| crystal | case | method | remark | standard Gibbs energy change (ΔG°, 25 °C) [kJ/mol] |
|---|---|---|---|---|
| aqueous conversion of [Ta(C6H10NO4)(OH)2(H2O)] (distorted pentagonal bipyramidal, singlet, ligand bound by 2 alcohol O, 1 amine N and 1 carboxyl O) to [Ta(C6H10NO4)(OH)2] (octahedral, singlet, ligand bound by 2 alcohol O, 1 amine N and 1 carboxyl O) | balanced by liquid water; ligand, in any protonation state: bicinate | ωB97M-V/SMD//B3LYP-D4 with no outer waters | not checked against measurements | -14.1 |
| aqueous conversion of [Zr(C3H2O4)2(OH)(H2O)2]⁻ (pentagonal bipyramidal, singlet, ligand bound by 4 carboxyl O) to [Zr(C3H2O4)(C3H3O4)(OH)2]⁻ (octahedral, singlet, ligand bound by 4 carboxyl O, protonated at carboxyl O) | balanced by liquid water; ligand, in any protonation state: malonate | PBE0-D3(BJ)/SMD//B3LYP-D4 with no outer waters | not checked against measurements | 13.2 |
| aqueous conversion of [Hf(HPO4)(OH)(H2O)4]⁺ (pentagonal bipyramidal, singlet, ligand bound by 2 phosphoryl O, protonated at phosphoryl O) to [Hf(H2PO4)(OH)2(H2O)4]⁺ (pentagonal bipyramidal, singlet, ligand bound by 1 phosphoryl O, protonated at phosphoryl O ×2) | balanced by liquid water; ligand, in any protonation state: phosphate | ωB97M-V/SMD//B3LYP-D4 with 12 explicit outer waters and a learned potential's vibrations | not checked against measurements; unsure by about 10 kJ/mol | 33.0 |
| the aqueous conversion of [Co(C3H2O4)(OH)(H2O)3] (octahedral, singlet, ligand bound by 2 carboxyl O) to [Co(C3H2O4)(OH)(H2O)4] (octahedral, singlet, ligand bound by 1 carboxyl O) | balanced by liquid water; ligand, in any protonation state: malonate | PBE0-D3(BJ)/SMD//B3LYP-D4 with no outer waters | not checked against measurements | 28.1 |
| aqueous conversion of [Ce(C4H5NO4)(H2O)6]⁺ (tricapped trigonal prismatic, doublet, ligand bound by 1 amine N and 2 carboxyl O) to [Ce(C4H6NO4)(OH)(H2O)5]⁺ (capped octahedral, doublet, ligand bound by 1 carboxyl O, protonated at amine N) | balanced by liquid water; ligand, in any protonation state: iminodiacetate | LC-ωPBE-D3(BJ)/SMD//B3LYP-D4 with no outer waters | not checked against measurements; a structure keeps a stray imaginary mode | 37.8 |
| aqueous conversion of [Ba(NO3)(H2O)8]⁺ (capped square antiprismatic, singlet, ligand bound by 1 O) to [Ba(NO3)(H2O)6]⁺ (dodecahedral, singlet, ligand bound by 2 O) | balanced by liquid water; ligand, in any protonation state: nitrate | ωB97M-V/SMD//B3LYP-D4 with no outer waters | not checked against measurements | -9.9 |
| aqueous conversion of [Mn(NO3)2(H2O)4] (pentagonal bipyramidal, sextet, ligand bound by 3 O) to [Mn(NO3)2(H2O)3] (pentagonal bipyramidal, sextet, ligand bound by 4 O) | balanced by liquid water; ligand, in any protonation state: nitrate | LC-ωPBE-D3(BJ)/SMD//B3LYP-D4 with no outer waters | not checked against measurements | -7.6 |
| aqueous conversion of [Zr(C3H3O4)(OH)(H2O)4]²⁺ (pentagonal bipyramidal, singlet, ligand bound by 2 carboxyl O, protonated at carboxyl O) to [Zr(C3H3O4)(OH)(H2O)5]²⁺ (capped octahedral, singlet, ligand bound by 1 carboxyl O, protonated at carboxyl O) | balanced by liquid water; ligand, in any protonation state: malonate | LC-ωPBE-D3(BJ)/SMD//B3LYP-D4 with no outer waters | not checked against measurements | 15.2 |
| aqueous conversion of [WO(C6H4O2)2(OH)]⁻ (distorted octahedral, singlet, ligand bound by 4 phenolic O) to [WO2(C6H4O2)(C6H6O2)(OH)]⁻ (octahedral, singlet, ligand bound by 2 phenolic O and 1 phenolic OH, protonated at coordinated phenolic O and phenolic O) | balanced by liquid water; ligand, in any protonation state: catecholate | LC-ωPBE-D3(BJ)/SMD//B3LYP-D4 with no outer waters | not checked against measurements | 12.7 |
| the aqueous conversion of [Ce(CH3O3S)(H2O)8]²⁺ (tricapped trigonal prismatic, doublet, ligand bound by 1 sulfuryl O) to [Ce(CH3O3S)(H2O)7]²⁺ (tricapped trigonal prismatic, doublet, ligand bound by 2 sulfuryl O) | balanced by liquid water; ligand, in any protonation state: methanesulfonate | PBE0-D3(BJ)/SMD//B3LYP-D4 with no outer waters | not checked against measurements | -2.1 |
| aqueous conversion of [Sc(C6H4O2)2(H2O)2]⁻ (distorted octahedral, singlet, ligand bound by 4 phenolic O) to [Sc(C6H4O2)2(H2O)3]⁻ (octahedral, singlet, ligand bound by 3 phenolic O) | balanced by liquid water; ligand, in any protonation state: catecholate | PBE0-D3(BJ)/SMD//B3LYP-D4 with no outer waters | not checked against measurements | 27.6 |
| the aqueous conversion of [Sn(C6H5O7)(OH)2(H2O)]⁻ (octahedral, singlet, ligand bound by 1 alcohol O and 2 carboxyl O, protonated at carboxyl O) to [Sn(C6H6O7)(OH)3(H2O)]⁻ (octahedral, singlet, ligand bound by 1 alcohol O and 1 carboxyl O, protonated at carboxyl O ×2) | balanced by liquid water; ligand, in any protonation state: citrate | ωB97M-V/SMD//B3LYP-D4 with no outer waters | not checked against measurements | 31.6 |
| aqueous conversion of [Zr(C6H5O7)(OH)2(H2O)2]⁻ (capped trigonal prismatic, singlet, ligand bound by 1 alcohol O and 2 carboxyl O, protonated at carboxyl O) to [Zr(C6H5O7)(OH)2(H2O)2]⁻ (capped octahedral, singlet, ligand bound by 1 alcohol O and 2 carboxyl O, protonated at carboxyl O) | ligand, in any protonation state: citrate | ωB97M-V/SMD//B3LYP-D4 with 12 explicit outer waters and a learned potential's vibrations | not checked against measurements; unsure by about 10 kJ/mol | 9.0 |
| aqueous conversion of [Ag(C2HO4)(H2O)2] (distorted T-shaped, singlet, ligand bound by 1 carboxyl O, protonated at carboxyl O) to [Ag(C2HO4)(H2O)] (linear, singlet, ligand bound by 1 carboxyl O, protonated at carboxyl O) | balanced by liquid water; ligand, in any protonation state: oxalate | r2SCAN-D4/SMD//B3LYP-D4 with no outer waters | not checked against measurements | 0.3 |
| aqueous conversion of [Ce(C9H6NO)(H2O)6]²⁺ (square antiprismatic, doublet, ligand bound by 1 phenolic O and 1 ring N) to [Ce(C9H6NO)(H2O)7]²⁺ (dodecahedral, doublet, ligand bound by 1 phenolic O) | balanced by liquid water; ligand, in any protonation state: 8-hydroxyquinolinate | LC-ωPBE-D3(BJ)/SMD//B3LYP-D4 with no outer waters | not checked against measurements | 22.9 |
| aqueous conversion of [Zn(C2H4NO2)3]⁻ (distorted octahedral, singlet, ligand bound by 3 amine N and 3 carboxyl O) to [Zn(C2H4NO2)3(H2O)]⁻ (octahedral, singlet, ligand bound by 3 amine N and 2 carboxyl O) | balanced by liquid water; ligand, in any protonation state: glycinate | r2SCAN-D4/SMD//B3LYP-D4 with no outer waters | not checked against measurements | 27.8 |